Task: estimate the rev-vdW-DF2 result for CH<sub>3</sub>O* → HCHO* + H* on Ir(211) (remark: not checked against measurements).
Answer: reaction energy relative to isolated adsorbed species, without coadsorbate interactions -0.49 eV

Q: What does HSE06 give for interstitial Fe in alpha-quartz SiO2 [P3221] (charge +2, spin 2, about C1 symmetry, nucleus: O with 2 Si at 1.66 to 1.67 Å and 1 Fe at 2.25 Å, 2.25 Å from the atom with the most spin) (remark: the sign means little, as η is near 1)?
A: The quadrupolar coupling constant χ of oxygen-17 is -4.63 MHz and the nuclear quadrupole coupling asymmetry η is 0.94.